Within HSE, the As-S pair (As_{Si}–S_{C}) in 4H-SiC (global-minimum configuration found for each charge state) (remark: not checked against measurements) is found to have a ΔEf (q = +1, EF = E_VBM) at a hydrostatic volume change ΔV/V0 = -1.5% of 318 meV, a ΔEf (q = +1, EF = E_VBM) at a hydrostatic volume change ΔV/V0 = +1.5% of -311 meV, a strain-induced shift in formation energy under -2% in-plane biaxial strain on (001), q = +1, EF = E_VBM of 744 meV, a strain-induced shift in formation energy under +2% in-plane biaxial strain on (001), q = +1, EF = E_VBM of -574 meV, a change in defect formation energy at -1% strain under uniaxial stress along [100] for charge state +1, most favorable orientation, Fermi level at the VBM of 198 meV and a change in defect formation energy at +1% strain under uniaxial stress along [100] for charge state +1, most favorable orientation, Fermi level at the VBM of -97 meV. A surface Hf atom (bonded to 3 O and 3 F, and to N of the adsorbate; 2.6 Å below the adsorbate-free surface's top heavy atom) beside intact adsorbed HfCp(NMe2)3 on non-crystalline HfO2 carrying 6.7 fluorine atoms per nm² of surface (areal coverage of 0.84 per square nanometer) was studied in PBEsol ΔSCF on r²SCAN+rVV10 geometries (remark: its lab check passed, but had no case like this; one small patch, and a learned potential made the glass; the surface is metastable, as it has a lower form; less sure for a transition metal in a compound), where its Hf 4f7/2 chemical shift referenced to the substrate's own Hf 4f7/2 line equals 0.60 eV.